First-principles data

compound & symmetry & system & functional & calculated energy band gap [eV] & experiment \\
\hline
hexagonal Fe₆AlGe & P6̄m2 & spins alternating (0001) planes & HISS & 0.00 & - \\
SiC & P3m1 & - & r2SCAN50 & 5.22 & SiC (6H): band gap 3.0 eV (approximate value) \\
cubic perovskite KNiF₃ & - & - & GGA-PBEsol & 1.30 & band gap 6.2 eV (cubic perovskite, approximate value) \\
monoclinic La₄AlSiNO₈ & P2₁/c & - & BLYP & 3.84 & - \\